First-principles data

Co (#194), decohesion at a (0001) layer of interstitial hydrogen atoms, H areal density 38.25 nm⁻², i.e. 2 per 2D primitive cell, uncharged cell, interlayer spacing 1.98 Å at the cut by r2SCAN on rescaled PBEsol geometries (remark: not checked against measurements) → ideal work of separation to form two relaxed surfaces 0.686 J/m²
amorphous InGaZnO4 of low density (5.24 g/cm³), In atom (bonded to 5 O; to 6 O without the defect; 2.65 Å from the defect) at an O vacancy (charge +2; the missing O was bonded to 3 In and 1 Zn; nearest metals In at 2.4 Å, In at 2.6 Å, Zn at 2.8 Å, In at 3.2 Å and Zn at 3.3 Å) by HSE06 on r2SCAN geometries (remark: such values missed their lab check, which had only other elements; a learned potential made the glass; includes a lasting rearrangement of the glass) → indium-115 quadrupolar coupling C_Q 350 MHz
first transition state in the aqueous cleavage of the P-O bond of PO(OH)2-OPO(OH)2 (a cluster model of phosphosilicate glass) by acid hydrolysis with H3O⁺, 3 further explicit waters, etchant at 1 mol/L, associative path; at this point: P-O forms and H transfer by ωB97M-V/SMD//B3LYP-D4 → P–O(leaving group) Wiberg bond index 0.68, partial charge on the central P from IAO population analysis 2.27 e, intrinsic atomic orbital (IAO) charge of the departing oxygen -0.94 e, WBI(P–O, forming) 0.26
gas-phase reaction InH2(iBu) → InH + isobutane by ωB97M(2)//PBE0-D3(BJ) (remark: not checked against measurements) → ΔrH(298 K) -23.8 kJ/mol
a-In–Ga–Zn–O with cation ratio In:Ga:Zn = 3:1:1, O atom (bonded to 3 In; 2.67 Å from the defect) at interstitial H (charge +1; as a hydroxyl; nearest metals In at 2.6 Å, In at 2.6 Å, In at 2.8 Å, In at 2.9 Å and In at 3.1 Å) by HSE06 on r2SCAN geometries (remark: such values missed their lab check; a learned potential made the glass) → ¹⁷O quadrupole coupling C_Q (eQV_zz/h) 5.18 MHz
Ru in place of one Cu atom 4.1 Å below the Cu(111) surface by r2SCAN+rVV10 on rescaled rev-vdW-DF2 geometries (remark: the same calculation in rev-vdW-DF2 missed its lab check on pure metals) → Ru-for-Cu substitution energy vs. solid ruthenium and copper 1.00 eV
S segregant at the Al-terminated Mo(110)/α-Al2O3(0001) coincidence interface, A = 0.77 nm² per solute, coincidence lattice of 11:4 surface meshes, azimuthal rotation 7.1°, Al2O3 strained by 2.4% and -3.9% by DFT-r2SCAN (remark: not checked against measurements; an idealized interface, with no sites tried inside the Al2O3; the cell's two interfaces act on each other across the thin layer) → free-surface segregation energy of a solute from a substitutional site in bulk Mo to the Mo fracture surface (negative if bound) -4.81 eV
reaction Rh(cod)(Cp)* + O* → Rh(cyclo[CH2CH2CHCHCH2CHCHCH])(Cp)* + OH* on Rh(211), cod: 1,5-cyclooctadiene by RPBE//rev-vdW-DF2 → barrier height from the separately adsorbed reactants 1.34 eV
wurtzite CdSe, Mg_{i} defect by DFT-HSE06 (remark: a further charge may be stable; a lower state may be missing; this method missed its lab check) → highest stable charge state 2 e, minimum stable charge q_min 0.00 e
the reaction Al(N(CH3)2)2Br* → Al(N(CH3)2)Br* + N(CH3)2* on Al-terminated γ-TiAl(110) by r2SCAN+rVV10//rev-vdW-DF2 (remark: the same calculation in rev-vdW-DF2 missed its lab check; the slab's lower magnetic state isn't used) → transition-state energy relative to the adsorbed reactant 0.88 eV, transition-state energy relative to the gas-phase reactant -2.18 eV
H_i at the Σ5 (310)[001] STGB in RuAl (CsCl type), segregant areal density 3.55 nm^-2 by PBEsol + Landauer transport (remark: the same calculation in r2SCAN missed its lab check on pure metals' clean boundaries) → solute contribution to the specific grain boundary resistance -0.28 fΩ m², RA product 1.95 fΩ m², average reflection probability R 71.8 %, conductance per area from the Landauer formula 0.3692 ×10¹⁵ S/m²
Cu2O(100) with bridging OH at an areal density of 5.6/nm², standing in for copper's native oxide, reaction O-H* + Mo(MeCp)(CO)2(NO) → O-Mo(CO)2(NO)* + MeCpH (Mo(MeCp)(CO)2(NO) = dicarbonyl(methylcyclopentadienyl)(nitrosyl)molybdenum), 1.43 nm² of surface per supercell by r2SCAN+rVV10 → d(Mo–O) of the new bond in the product 1.99 Å
Ta2N (P-3m1), randomly placed Al atoms on Ta sites, 3.0 per 100 lattice sites, or 5% of the Ta sites by DFT-PBEsol → typical spacing from one aluminum atom to the closest other aluminum atom 3.52 Å, typical interatomic distance from aluminum to the closest nitrogen atom 2.15 Å, typical interatomic distance from aluminum to the closest tantalum atom 2.83 Å, typical spacing from one nitrogen atom to the closest other nitrogen atom 3.05 Å, typical interatomic distance from nitrogen to the closest tantalum atom 2.15 Å, typical spacing from one tantalum atom to the closest other tantalum atom 2.94 Å
gas-phase oxidative addition MoCp2 + SiH2Cl2 → Mo(SiH2Cl)Cp2Cl by transition-state theory with Eckart tunneling on r2SCAN-D4//ωB97X-D3(BJ) (remark: the same calculation in ωB97M-V missed its lab check on rates; needs a change of spin, so may be far slower; overstated, as the saddle lies below the reactants; may be far slower at low pressure) → log10 k (k in cm³ molecule⁻¹ s⁻¹, 100 °C, triplet path, high-pressure limit) -13.6, log10 k (k in cm³ molecule⁻¹ s⁻¹, 200 °C, triplet path, high-pressure limit) -13.9, log10 k (k in cm³ molecule⁻¹ s⁻¹, 300 °C, triplet path, high-pressure limit) -14.1, log10 k (k in cm³ molecule⁻¹ s⁻¹, 400 °C, triplet path, high-pressure limit) -14.2
non-crystalline SiO2 with 4.1 surface OH groups per square nanometer, MoOF4 adsorbed, 1.45 nm² of surface per supercell by r2SCAN+rVV10 (remark: one patch of a glass that a learned potential made; the slab has a lower form) → shortest Mo–O distance between the molecule and the surface (Mo in the molecule, O in the surface) 2.35 Å, shortest F–H distance between the molecule and the surface (F in the molecule, H in the surface) 1.87 Å, largest Mo-F bond stretch on adsorption 3 %, adsorbate net charge from Bader analysis -0.07 e
(110)-oriented silicon in which every top surface atom carries one H atom, etch step (*Si)(*SiH)2SiF + H2O(g) → (*SiH)2SiF(OH) + *SiH (H2O breaking the Si-Si back bond), simulation box with 1.25 nm² in-plane area by RPBE//r2SCAN+rVV10 (remark: r2SCAN+rVV10 missed its lab check on barriers; a higher saddle may lie on the way) → activation energy from the adsorbed state 1.47 eV, barrier height relative to the separated reactants 1.48 eV, energy barrier for the reverse reaction 1.65 eV
perovskite-type SrTiO3 in which barium replaces 3 of the strontium atoms in 4 formula units, cell relaxed to zero stress, most favorable configuration found, in space group Pm, pseudocubic coordinate system with a ≤ b ≤ c by r2SCAN+rVV10 (remark: not checked against measurements; a lower form of the perovskite cell exists; the cell is polar, so this may be a frozen ferroelectric's response; omits the quantum motion that keeps real SrTiO3 non-polar; includes local shifts around the defects) → ionic polarisation using formal charges 21.2 μC/cm²
amorphous In-Ga-Zn oxide (In:Ga:Zn = 1:2:1), Ga atom (bonded to 4 O; to 5 O without the defect; 3.34 Å from the defect) at interstitial H (charge +1; as a hydroxyl; nearest metals In at 2.7 Å, Ga at 2.9 Å, In at 2.9 Å, Ga at 3.2 Å and Ga at 3.3 Å) by HSE06 on r2SCAN geometries (remark: such values missed their lab check; a learned potential made the glass; includes a lasting rearrangement of the glass; the sign means little, as η is near 1) → nuclear quadrupole coupling constant C_Q of ⁷¹Ga 18.2 MHz
Si–Rh pair (neutral atoms, isolated), lowest-lying electronic state obtained by scalar-relativistic r2SCAN → E(next) − E(lowest) for the electron configurations found at R = 0.3 Å 0.94 eV, E(next) − E(lowest) for the electron configurations found at R = 0.35 Å 0.60 eV, E(next) − E(lowest) for the electron configurations found at R = 0.4 Å 0.69 eV, E(next) − E(lowest) for the electron configurations found at R = 0.45 Å 0.84 eV, E(next) − E(lowest) for the electron configurations found at R = 0.6 Å 0.17 eV, E(next) − E(lowest) for the electron configurations found at R = 0.7 Å 0.11 eV
substrate-free HfO2 film with a thickness of 4 cation layers, cut parallel to the (010) plane of the polar Pca21 crystal, bulk P along [001], 2 surface oxygen per face per 26 Å² cell replaced, each by 2 fluorine atoms by r2SCAN+rVV10 (remark: the same calculation in HSE06 missed its lab check; it may have no barrier to the lower form; only metastable; the k-mesh can miss a band edge) → bulk-referenced ionization potential on the side with the higher vacuum level 10.09 eV, bulk-referenced ionization potential on the side with the lower vacuum level 7.78 eV
gaseous TaH3Cp2, 10 Pa diluted in 100 Pa N2 by unimolecular rate theory on CCSD(T)//PBE0-D3(BJ) (remark: the same calculation in ωB97M-V missed its lab check on main-group rates; the fastest channel needs a change of spin, so may be far slower) → log10 of an upper bound on the summed rates of all one-step unimolecular decomposition channels in s⁻¹ at 100 °C -0.4, log10 of an upper bound on the summed rates of all one-step unimolecular decomposition channels in s⁻¹ at 200 °C 3.4, log10 of an upper bound on the summed rates of all one-step unimolecular decomposition channels in s⁻¹ at 300 °C 5.6, log10 of an upper bound on the summed rates of all one-step unimolecular decomposition channels in s⁻¹ at 400 °C 6.4, temperature for an upper-limit total one-step unimolecular decomposition rate of 0.01 s⁻¹ 70 °C
second transition state in the aqueous cleavage of the Si-O bond of Si(OH)-O at a corner of the prism Si6O9, on the edge between its two triangles, whose other corners bear H (a cluster model of SiO2) by H3PO4, 3 further explicit waters, etchant at 1 mol/L, associative path; at this point: Si-O breaks and 2 H transfers by B3LYP-D4/C-PCM → interatomic distance r(Si-O) for the bond to the departing group 1.993 Å, absolute value of the imaginary frequency 512 cm⁻¹
MgO (Fm-3m), Rh on Mg's site, charge +1, no free-carrier scattering, 1e20 defects/cm³ by r2SCAN + T-matrix and Boltzmann transport (remark: this method missed its lab check on dopants that give free carriers) → average phonon-defect scattering rate at 2 THz due to the mass difference only 1.4 ns⁻¹, average phonon-defect scattering rate at 3 THz due to the mass difference only 15 ns⁻¹, average phonon-defect scattering rate at 4 THz due to the mass difference only 190 ns⁻¹, average phonon-defect scattering rate at 6 THz due to the mass difference only 87 ns⁻¹, average phonon-defect scattering rate at 8 THz due to the mass difference only 30 ns⁻¹, average phonon-defect scattering rate at 12 THz due to the mass difference only 21 ns⁻¹
appearance of H⁺ from gaseous WHF5 under electron impact (co-products: WF5 + 2 e⁻) by PBE0-D3(BJ)//ωB97X-D3(BJ) (remark: not checked against measurements) → thermochemical threshold at 0 K 15.60 eV